V4SiSe8 (F-43m), (001) surface, 14.9 Å film | r2SCAN meta-GGA (remark: doubtful: the cells may be in different spin or electronic states, so their differences needn't come from the stated change) | surface energy 0.1 J m-2
ScGaN2(010) surface (C2/m), film thickness 7.7 Å | PET-OMAD-S (machine-learned potential) (remark: doubtful: the cell's symmetry or starting geometry may have kept it from a lower structure) | surface energy 2.4 J m-2
Pd3CuZn(010) surface (Cmcm), film thickness 8.3 Å | PET-OMat-S (machine-learned potential) | surface energy 1.5 J m-2
Nb2W6Mo3(100) surface (C2/m), film thickness 14.2 Å | GGA-PBEsol | surface energy 3.7 J m-2
BaAg5Ga2(010) surface (Immm), film thickness 3.8 Å | WC (remark: doubtful: it includes the strain energy of another functional's geometry) | surface energy 1.0 J m-2
H2MnOCl2(100) surface (Pnma), film thickness 4.4 Å | PBEsol+U (remark: doubtful: it includes the strain energy of another functional's geometry) | surface energy 0.3 J m-2
LaPt(110) surface (Fm-3m), film thickness 8.4 Å | rev-vdW-DF2 | surface energy 1.2 J m-2
K2Mg2Si2O7(10-10) surface (P-31m), film thickness 4.4 Å | r2SCAN meta-GGA | surface energy 1.0 J m-2
NbCo(10-10) surface (P63/mmc), film thickness 4.3 Å | PBEsol+SOC | surface energy 3.0 J m-2
CsHgInCl6(11-20) surface (P312), film thickness 10.1 Å | HSE06 hybrid DFT | surface energy 0.1 J m-2
TiNbGe(100) surface (P4/nmm), film thickness 10.8 Å | HSE06 hybrid DFT (remark: doubtful: it includes the strain energy of another functional's geometry) | surface energy 2.3 J m-2
Cs3BP2(110) surface (C2/c), film thickness 19.8 Å | PET-OMat-S (machine-learned potential) | surface energy 0.1 J m-2